With r2SCAN+U, we obtain for La3TiO6 in Cmc2_1 a mass per unit volume of 5.76 g cm⁻³ and a decomposition energy ΔEd (compound minus competing phases) of 75 meV atom⁻¹.

With vdW-DF-cx, we obtain for Ge6AsTe6Br3 in R3m a mass per unit volume of 5.03 g cm⁻³ and a decomposition energy ΔEd (compound minus competing phases) of 183 meV atom⁻¹.

Calculations on Ti2O3(NO3)2 in P-1 with r2SCAN+U+rVV10 yield a mass per unit volume of 2.65 g cm⁻³.

With DFT (r2SCAN), we obtain for L21 Fe2NbAl a mass per unit volume of 7.58 g cm⁻³, a decomposition energy ΔEd (compound minus competing phases) of 18 meV atom⁻¹ and a cohesive energy of 5.06 eV/atom.

With DFT-PBEsol, we obtain for L21 Co2TaAl a mass per unit volume of 10.60 g cm⁻³, a decomposition energy ΔEd (compound minus competing phases) of -18 meV atom⁻¹ and a DOS at EF of 0.35 per eV per atom.

With DFT (r2SCAN), we obtain for R-niobia in C2/m a mass per unit volume of 4.50 g cm⁻³ and a cohesive energy of 6.75 eV/atom. In experiments on Nb2O5 (phase not stated), the density is 4.47 g/cm³ and the cohesive energy is 6.85 eV per atom (atomization enthalpy at 298 K, from measured heats, thermochemical cycle).

Calculations on CrNi2Ir in I4/mmm with DFT (r2SCAN) yield a mass per unit volume of 12.53 g cm⁻³, a decomposition energy ΔEd (compound minus competing phases) of 90 meV atom⁻¹, a cohesive energy of 5.01 eV/atom and a DOS at EF of 1.00 per eV per atom.

With r2SCAN+rVV10, we obtain for Cu5AgP2 in P4/nmm a mass per unit volume of 7.48 g cm⁻³, a decomposition energy ΔEd (compound minus competing phases) of 24 meV atom⁻¹, a cohesive energy of 3.93 eV/atom and a DOS at EF of 0.36 per eV per atom.

Calculations on LaBiO2 in P2_1/m (no spin) with r2SCAN+rVV10 yield a mass per unit volume of 7.13 g cm⁻³, a cohesive energy of 5.58 eV/atom and a DOS at EF of 0.077 per eV per atom.

With DFT (r2SCAN), we obtain for Mg3Ga2O4 in R-3m (no spin) a mass per unit volume of 4.51 g cm⁻³, a cohesive energy of 4.77 eV/atom and a DOS at EF of 0.055 per eV per atom.

Calculations on CuFe5N4 in P4/mmm with DFT (r2SCAN) yield a mass per unit volume of 6.69 g cm⁻³, a decomposition energy ΔEd (compound minus competing phases) of 176 meV atom⁻¹, a cohesive energy of 4.59 eV/atom and a DOS at EF of 0.63 per eV per atom.

With r2SCAN+rVV10, we obtain for BiRuO5 in P-1 a mass per unit volume of 7.38 g cm⁻³, a decomposition energy ΔEd (compound minus competing phases) of 102 meV atom⁻¹ and a cohesive energy of 4.33 eV/atom.

Calculations on ScC3N5 in P1 with r2SCAN+rVV10 yield a mass per unit volume of 1.89 g cm⁻³, a decomposition energy ΔEd (compound minus competing phases) of 51 meV atom⁻¹, a cohesive energy of 6.21 eV/atom and a DOS at EF of 0.00 per eV per atom.

Calculations on InRhTiO5 in P-1 with DFT (r2SCAN) yield a mass per unit volume of 6.18 g cm⁻³, a decomposition energy ΔEd (compound minus competing phases) of 55 meV atom⁻¹ and a cohesive energy of 5.39 eV/atom.

Calculations on In2TeSe5 in P1 with r2SCAN+rVV10 yield a mass per unit volume of 5.37 g cm⁻³, a decomposition energy ΔEd (compound minus competing phases) of 25 meV atom⁻¹ and a cohesive energy of 3.07 eV/atom.

With DFT (r2SCAN), we obtain for BaSrCrRuO6 in F-43m a mass per unit volume of 6.48 g cm⁻³, a decomposition energy ΔEd (compound minus competing phases) of 27 meV atom⁻¹ and a cohesive energy of 5.45 eV/atom.